Calculated properties

| Formula | System | Theory | d_min(O–Sb), q = 0 [angstrom] | Displacement of O from the lattice site in charge state 0 [angstrom] |
|---|---|---|---|---|
| α-antimony tritelluride | point defect O_Te, on the 6c site with 3 Sb neighbours at a mean 3.00 Å | DD-RSH-CAM | 2.00 | 1.14 |